Computed values

| crystal | space group | case | theory | lowest plasmon energy (best-conducting or mean polarization) [eV] |
|---|---|---|---|---|
| CaIn2Sn | I4/mmm | - | r²SCAN, for the best-conducting or the mean polarisation | 11.96 |
| Nb3Mo4Pd | Im-3m | wavelength: 633, thickness: 10 | r²SCAN, for the best-conducting or the mean polarisation | 10.89 |